[DFT-HSE06] YFeF6 in No. 12, (100) surface plane, 7.9 Å film: electron affinity = 7.99 eV
[DFT (LDA)] CBiO3, sheet: electron affinity = 3.26 eV
[DFT-HSE06] Mg3SSe2 in No. 71, (010) surface plane, 10.7 Å film: electron affinity = 2.76 eV
[HISS] cobalt phosphosulfide (CoPS) in No. 14, (100) surface plane, 10.7 Å film: electron affinity = 4.20 eV
[DFT-r2SCAN] CsRbH2Cl4 in I422, (100) surface, 10.7 Å film: electron affinity = 1.17 eV
[r2SCAN+rVV10+SOC] Ag2CrBr6 in No. 148, sheet, 1 layer: electron affinity = 6.46 eV
[DFT-HSE06] Cd4HgS3Te2 in No. 8, (010) surface plane, 4.3 Å film: electron affinity = 3.37 eV
[HISS] UBi2O6 in No. 164, (11-20) surface plane, 7.7 Å film: electron affinity = 2.77 eV
[HISS] Mg2Sn2GeO8 in No. 12, (100) surface plane, 15.0 Å film: electron affinity = 2.70 eV
[DFT-HSE06] KIrSe2 in No. 166, (11-20) surface plane, 7.7 Å film: electron affinity = 2.86 eV
[DFT-PBEsol] Rb2BaSn2Se4 in No. 12, (010) surface plane, 8.5 Å film: electron affinity = 2.53 eV
[DFT (LDA)] silver(I) selenide (Ag2Se) in No. 62, (001) surface plane, 13.8 Å film: electron affinity = 5.41 eV